reaction Rh(MeCp)(chd)* + O* → Rh(MeCp)* + cyclo[CH(O)CHCH2CH2CHCH]* on Rh(211), chd: 1,3-cyclohexadiene by rev-vdW-DF2 (remark: this method puts whole depositions too far uphill) => energy of reaction with all species adsorbed separately -0.75 eV
MoSi2(10-11) surface reaction SiHOH* → SiOH* + H* (hexagonal crystal structure, Si-terminated slab) by rev-vdW-DF2 (remark: not checked against measurements) => energy of reaction with all species adsorbed separately -0.26 eV
a-SiO2 slab with 4.1 surface OH per nm², reaction [C4H7O2]* + Mo(CO)6 → [C4H7O2]Mo(CO)5* + CO at a full inhibitor layer of butanoic acid (bound by nPrCOOH + OH* → C4H7O2* + H2O; 3.4 per nm²), 1.45 nm² supercell by r2SCAN+rVV10 (remark: not checked against measurements; one patch of a glass that a learned potential made; the separated products may be too high; the slab has a lower form) => reaction energy including product desorption, relative to the separated reactants 0.35 eV
reaction Ru(CH3NC(CH3)NCH2)(Me-amd)(CO)2* → Ru(Me-amd)(CO)2* + CH3NC(CH3)NCH2* on Al-terminated RuAl(100), Me-amd: N,N'-dimethylacetamidinate by RPBE//rev-vdW-DF2 (remark: this method puts whole depositions too far uphill) => energy of reaction with all species adsorbed separately -1.45 eV
bare Ru(0001), reaction Co(C5H5)(CO)* → Co(C5H5)* + CO* (further dissociation; following CoCp(CO)2 → Co(C5H5)(CO)* + CO*; the grafted Co is bonded to three Ru of the surface), 1.01 nm² cell by rev-vdW-DF2//r2SCAN+rVV10 (remark: not checked against measurements) => reaction energy, E(products) − E(reactants) 0.22 eV
the reaction IrCl(CO)3* + B* → Ir(CO)3* + BCl* on Ir(111) by RPBE//rev-vdW-DF2 (remark: this method puts whole depositions too far uphill) => energy of reaction with all species adsorbed separately -1.34 eV
a-Si3N4 with coverages of 4.3 nm⁻² for F and 4.3 nm⁻² for NH, etch step (*N)2SiF2 + HF(g) + H2O(g) → (*N)SiF3 + *NH + H2O(g) (HF breaking the Si-N back bond, with H2O as the proton's relay; once the site has reacted with 1 HF), cleavage of the 1.72 Å bond of the Si initially coordinated by F at 1.58 and 1.58 Å and N at 1.72 and 1.74 Å, cell area 1.16 nm² by RPBE//r2SCAN+rVV10 (remark: not checked against measurements; its edge-sharing tetrahedra may be unusually reactive; one patch of a glass that a learned potential made; one site of one small amorphous model; the surface is metastable, as it has a lower form) => energy of reaction for infinitely separated reactants and products -0.69 eV, energy of the adsorbed products relative to the separated reactants -0.84 eV
a-HfO2 slab with 6.7 surface OH per nm², reaction O-H* + HfCp(NMe2)3 → O-Hf(C5H5)(NMe2)2* + HNMe2 (HfCp(NMe2)3 = (cyclopentadienyl)tris(dimethylamido)hafnium) at a full inhibitor layer of hexanethiol (bound by HexSH + OH* → C6H13S* + H2O; 4.2 per nm²), less one molecule per cell,, 1.19 nm² supercell by r2SCAN+rVV10 (remark: not checked against measurements; a surface atom is drawn up, over an unknown barrier; one patch of a glass that a learned potential made) => adsorbed-product state energy with respect to the isolated reactants 0.29 eV, reaction energy including product desorption, relative to the separated reactants 0.38 eV
a-TiO2 slab with 4.1 surface OH per nm², reaction Mo(PhEt)2 → Mo(PhEt)* + PhEt (Mo(PhEt)2 = bis(ethylbenzene)molybdenum), 1.46 nm² supercell by optB88-vdW//r2SCAN+rVV10 (remark: not checked against measurements; one patch of a glass that a learned potential made) => reaction energy including product desorption, relative to the separated reactants -0.41 eV
reaction TaCl5* + Si* → TaCl4* + SiCl* on Si-terminated TaSi2(10-12) by rev-vdW-DF2 (remark: this method puts whole depositions too far uphill) => energy of reaction with all species adsorbed separately -0.32 eV
clean TiN(100), reaction Ru(EtCp)2 → C14H17Ru* + H* (by C-H scission, on the surface's metal atoms; Ru(EtCp)2 = bis(ethylcyclopentadienyl)ruthenium) at a full inhibitor layer of hexamethyldisilazane (bound by SiMe3(NHSiMe3) → Si2C6H18N* + ½ H2; 1.7 per nm²), less one molecule per cell,, 1.78 nm² supercell by r2SCAN+rVV10 (remark: not checked against measurements; its electronic state is in doubt; other bonds change too) => adsorbed-product state energy with respect to the isolated reactants -0.37 eV
W(110) with 3.5 Br per nm² on its terrace, etch step *WBr2 + *Br → WBr3(g) (the W is an adatom, and takes Br from the terrace), 1.13 nm² cell by r2SCAN+rVV10 (remark: not checked against measurements) => reaction energy with the products still adsorbed 0.93 eV